Calculated properties

compound & space group & system & theory & result & experiment \\
\hline
TiIrGe & No. 187 & -0.75% uniaxial deformation along [0001] & HSE & volume 14.7 Å³/atom & - \\
V3C2N & No. 71 & ε_biax = +1% in the (001) plane & HSE & density of states within about 0.2 eV of the Fermi level 0.429 states/eV per atom & - \\
Rb2ZrI6 & No. 225 & - & HSE & density 4.176 g/cm³; mean distance to the nearest neighbour 3.147 Å; lattice constant a 11.76 Å; mean distance from the I site to its first shell of neighbours 2.857 Å & - \\
CaCu2Se2 & P-3m1 & - & OFR2 & mean electron effective mass 0.13 m_e & - \\
LaAuGa2 & No. 166 & ε_biax = +1.5% in the (0001) plane & HSE & lowest optical phonon at the zone centre (negative if imaginary) 69.42 cm⁻¹ & - \\
Zn5Se4Te & R3m & - & HSE & theoretical smallest direct gap 1.406 eV & - \\
Hf2NbSe6 & R-3 & - & HSE06+D3(BJ) & lowest optical phonon at the zone centre (negative if imaginary) 74.55 cm⁻¹ & - \\
ditantalum pentoxide & No. 59 & +3% uniaxial deformation along [010] & r²SCAN & lattice constant a 3.780 Å; lattice constant b 13.39 Å; lattice constant c 3.857 Å; density 7.516 g/cm³; longest distance from O to its first shell of neighbours 2.275 Å; mean transverse strain -0.974 % & unstrained Ta2O5 (rhombic): density 8.2 g/cm³ \\
InGaPSb & No. 25 & - & PET-OMAD-S (machine-learned potential) & volume 26.7 Å³/atom & - \\
ZrRh3 & No. 221 & lattice fixed to that of TiRh3 & r²SCAN & lowest optical phonon at the zone centre (negative if imaginary) 185.3 cm⁻¹; electron-phonon coupling constant λ 0.325; electrons' mean free path at 300 K 9.796 nm & - \\
Y2Zn6Sn & No. 164 & - & PET-MAD-S 1.6 (machine-learned potential) & shear modulus (Hill average) 26.74 GPa; Young's modulus (Hill average) 71.65 GPa; elastic constant C11 103.6 GPa; elastic constant C12 55.85 GPa; elastic constant C13 58.16 GPa; elastic constant C33 120.8 GPa & - \\
In2Ge2Ga2Te3Se3 & No. 38 & - & GGA-PBEsol & density 6.370 g/cm³; mean distance to the nearest neighbour 2.775 Å; lattice constant a 5.777 Å; lattice constant b 5.764 Å; lattice constant c 17.75 Å; mean distance from Te to its 5 nearest neighbours 2.904 Å & - \\